Calculated properties

| crystal | space group | system | functional | remark | result |
|---|---|---|---|---|---|
| CsCl-type RuSi | Pm-3m | dilute Sc solute | r2SCAN meta-GGA | it replaces Si | heat of solution ΔH_sol at the solubility limit -0.05 eV; change in volume on solute incorporation 5.4 Å³ per solute atom |
| zinc-blende GaSb | F-43m | Te on Sb's site next to a vacancy of Sb | HSE06 hybrid DFT | Te_Sb–v_Sb(0) can rearrange into a lower defect; the host may rearrange around Te_Sb–v_Sb(0); Te_Sb–v_Sb can rearrange into a lower defect | total magnetic moment in charge state 0 0 μ_B |
| hexagonal SrSnSi3O9 | No. 188 | O monovacancy, on the crystallographic 6k site with (x, y, z) = (0.42, 0.29, 0.25) | r2SCAN with HSE06 band edges | further charges may be stable | zero-phonon line for hole capture in charge state +1 2.89 eV; E_rel (h⁺ capture at q = +1) 1.95 eV; mean phonon energy Eph for capture of a hole by the +1 charge state 62 meV; lower bound on the Huang–Rhys factor S for hole capture in charge state +1 31.5; classical hole capture barrier (q = +1) 0.11 eV; PL band maximum ħω_max for radiative capture of a VBM hole in charge state +1 0.93 eV |
| tetragonal Hf3Si | No. 139 | (101) surface, top layer Si, then Hf | r2SCAN meta-GGA | - | WF 4.14 eV |
| CuAl2-type Ta2Ni | No. 140 | Ni–Ta exchange defect, charge: 0 | r2SCAN meta-GGA | - | site-exchange energy for two neighboring atoms 2.65 eV |
| ZnSnF6 | R-3 | Zn on Sn's site | r2SCAN with HSE06 band edges | further charges may be stable | zero-phonon line for electron capture in charge state -1 1.92 eV; relaxation energy for electron capture in charge state -1 1.33 eV; mean energy of the phonons coupled to electron capture by a center of charge -1 66 meV; lower limit of the Huang-Rhys parameter for electron capture at q = -1 19.9; classical electron capture barrier ΔEb (initial charge -1) 0.07 eV |
| CdGe0.875Si0.125P2 | No. 122 | configurationally random alloy | r2SCAN meta-GGA | - | ΔEf -0.18 eV atom⁻¹ |
| NaDySe2 | R-3m | (10-11) surface, ending in half a plane of Na over Se, from the bulk band edges | HSE06 hybrid DFT | 4f levels left out | electron affinity χ 2.84 eV |
| hexagonal BaO | No. 194 | (0001) surface, top layer BaO, then BaO | r2SCAN+rVV10 | - | outward displacement of the outermost Ba atoms relative to the slab centre -0.02 Å; outward displacement of the outermost O atoms relative to the slab centre -0.17 Å |
| monoclinic Sn2Te5 | No. 12 | (100) surface, top layer SnTe, then Te | r2SCAN+rVV10 | - | γ_surf 0.20 J/m2 |
| GeSi7O16 | P3121 | neutral O vacancy, site 6c at 0.06 0.85 0.28, O-rich | r2SCAN meta-GGA | - | formation energy E_f 4.17 eV |
| cubic Ge(SeO3)2 | No. 205 | Ga on the Ge site, in the growth limit that most favours this defect | r2SCAN with HSE06 band edges | - | formation energy ΔEf with the Fermi level at the center of the bandgap 0.23 eV |
| monoclinic YTa3O9 | No. 11 | O monovacancy, at (0.1, 0.25, 0.98), Wyckoff 2e, for the growth condition that minimizes the defect's E_f | r2SCAN with HSE06 band edges | further charges may be stable; By its imaginary polar vibration the perfect crystal would distort at 0 K, and these numbers are for the undistorted form | E_f(q = +2, EF = E_VBM) -7.15 eV; E_f(q = +1, EF = E_VBM) -2.41 eV |
| CaF2 | - | O_i migration, fluorite-type, neutral charge state | CCSD(T) embedded in RPA+ | this method missed its lab check | three-dimensional diffusion barrier 0.66 eV |
| monoclinic ordered Hf0.5Zr0.5O2 | No. 7 | La–W defect pair (La_Zr–W_Hf), compositionally ordered alloy | HSE06 hybrid DFT | - | binding energy of the complex (EF = Ev + Eg/2, positive if bound) 0.62 eV; binding energy of the complex (neutral defects, positive if bound) 3.18 eV |
| orthorhombic Tm2Pt | No. 62 | (100) surface, top layer Tm, then Tm and Pt | r2SCAN meta-GGA | - | WF 2.79 eV |